compound & case & functional & remark & result \\
\hline
gas-phase reaction Hf(hmds)(OMe)3 → Hf(OMe)3 + hmds & hmds: bis(trimethylsilyl)amido & a collision-limit estimate on CCSD(T)//PBE0-D3(BJ) & not checked against measurements & upper-limit estimate of log10(k$_∞$ / s⁻¹) at T = 200 °C -31.5; upper-limit estimate of log10(k$_∞$ / s⁻¹) at T = 300 °C -22.3; upper-limit estimate of log10(k$_∞$ / s⁻¹) at T = 400 °C -15.8 \\
gas-phase reaction LaCp2(NHtBu) → LaCp2 + NHtBu & - & a collision-limit estimate on PBE0-D3(BJ) & not checked against measurements & upper-limit estimate of log10(k$_∞$ / s⁻¹) at T = 200 °C -18.4; upper-limit estimate of log10(k$_∞$ / s⁻¹) at T = 300 °C -11.6; upper-limit estimate of log10(k$_∞$ / s⁻¹) at T = 400 °C -6.8 \\
gas-phase reaction Al(SiH3)Cl2 → AlCl2 + SiH3 & - & a collision-limit estimate on ωB97M-V//PBE0-D3(BJ) & not checked against measurements & upper-limit estimate of log10(k$_∞$ / s⁻¹) at T = 200 °C -15.2; upper-limit estimate of log10(k$_∞$ / s⁻¹) at T = 300 °C -9.5; upper-limit estimate of log10(k$_∞$ / s⁻¹) at T = 400 °C -5.4 \\
the gas-phase reaction VCl3(OH) → VCl3 + OH & - & a collision-limit estimate on CCSD(T)//PBE0-D3(BJ) & not checked against measurements; the program warned about an electronic state & upper-limit estimate of log10(k$_∞$ / s⁻¹) at T = 200 °C -21.8; upper-limit estimate of log10(k$_∞$ / s⁻¹) at T = 300 °C -15.0; upper-limit estimate of log10(k$_∞$ / s⁻¹) at T = 400 °C -10.2 \\
gas-phase reaction AuMe3(CNMe) → AuMe3 + CNMe & CNMe: methyl isocyanide & a collision-limit estimate on r2SCAN-D4//PBE0-D3(BJ) & not checked against measurements & upper-limit estimate of log10(k$_∞$ / s⁻¹) at T = 200 °C 2.0; upper-limit estimate of log10(k$_∞$ / s⁻¹) at T = 300 °C 4.8; upper-limit estimate of log10(k$_∞$ / s⁻¹) at T = 400 °C 6.8 \\
gas-phase reaction Hf(OMe)3(OiPr) → Hf(OMe)3 + OiPr & - & a collision-limit estimate on CCSD(T)//PBE0-D3(BJ) & not checked against measurements & upper-limit estimate of log10(k$_∞$ / s⁻¹) at T = 200 °C -36.1; upper-limit estimate of log10(k$_∞$ / s⁻¹) at T = 300 °C -26.2; upper-limit estimate of log10(k$_∞$ / s⁻¹) at T = 400 °C -19.3 \\
the gas-phase reaction Ca(Me-amd)2 → Ca(Me-amd) + Me-amd & Me-amd: N,N'-dimethylacetamidinato & a collision-limit estimate on ωB97M-V//PBE0-D3(BJ) & not checked against measurements & upper-limit estimate of log10(k$_∞$ / s⁻¹) at T = 200 °C -26.5; upper-limit estimate of log10(k$_∞$ / s⁻¹) at T = 300 °C -18.3; upper-limit estimate of log10(k$_∞$ / s⁻¹) at T = 400 °C -12.5 \\
gas-phase reaction Pd(PF3)4 → Pd(PF3)3 + PF3 & - & a collision-limit estimate on ωB97M-V//PBE0-D3(BJ) & not checked against measurements; at the collision or kT/h limit & upper-limit estimate of log10(k$_∞$ / s⁻¹) at T = 400 °C 13.1 \\
gas-phase reaction [InMe2(OtBu)]2 → 2 InMe2(OtBu) & - & a collision-limit estimate on ωB97M(2)//PBE0-D3(BJ) & not checked against measurements & upper-limit estimate of log10(k$_∞$ / s⁻¹) at T = 200 °C -3.9; upper-limit estimate of log10(k$_∞$ / s⁻¹) at T = 300 °C 0.3; upper-limit estimate of log10(k$_∞$ / s⁻¹) at T = 400 °C 3.2 \\
the gas-phase reaction Rh(iPr-amd)(CO)2 → Rh(iPr-amd)(CO) + CO & iPr-amd: N,N'-diisopropylacetamidinato & a collision-limit estimate on CCSD(T)//PBE0-D3(BJ) & not checked against measurements & upper-limit estimate of log10(k$_∞$ / s⁻¹) at T = 300 °C -1.2; upper-limit estimate of log10(k$_∞$ / s⁻¹) at T = 400 °C 1.7 \\
gas-phase reaction Ta(SiCl3)Cl4 → TaCl4 + SiCl3 & - & a collision-limit estimate on CCSD(T)//PBE0-D3(BJ) & not checked against measurements & upper-limit estimate of log10(k$_∞$ / s⁻¹) at T = 200 °C -1.5; upper-limit estimate of log10(k$_∞$ / s⁻¹) at T = 300 °C 2.3 \\
gas-phase reaction Rh(Me-amd)(CO)2 → Rh(Me-amd)(CO) + CO & Me-amd: N,N'-dimethylacetamidinato & a collision-limit estimate on PBE0-D3(BJ) & not checked against measurements & upper-limit estimate of log10(k$_∞$ / s⁻¹) at T = 300 °C -2.1; upper-limit estimate of log10(k$_∞$ / s⁻¹) at T = 400 °C 0.9 \\
gas-phase reaction Mn(SiH3)(CO)5 → Mn(CO)5 + SiH3 & - & a collision-limit estimate on r2SCAN-D4//PBE0-D3(BJ) & not checked against measurements & upper-limit estimate of log10(k$_∞$ / s⁻¹) at T = 200 °C -8.1; upper-limit estimate of log10(k$_∞$ / s⁻¹) at T = 300 °C -3.4; upper-limit estimate of log10(k$_∞$ / s⁻¹) at T = 400 °C -0.2 \\
gas-phase reaction SnCl3(OAc) → SnCl3 + OAc & - & a collision-limit estimate on CCSD(T)//PBE0-D3(BJ) & not checked against measurements; the program warned about an electronic state & upper-limit estimate of log10(k$_∞$ / s⁻¹) at T = 200 °C -20.5; upper-limit estimate of log10(k$_∞$ / s⁻¹) at T = 300 °C -13.5; upper-limit estimate of log10(k$_∞$ / s⁻¹) at T = 400 °C -8.6 \\